- diamond-cubic Ge (Fd-3m), Se on Ge's site, neutral: HSE06 hybrid DFT (remark: rough, as its electronic state depends on the k-points) distance from Se to Ge (the 4 nearest Ge) 2.60 Å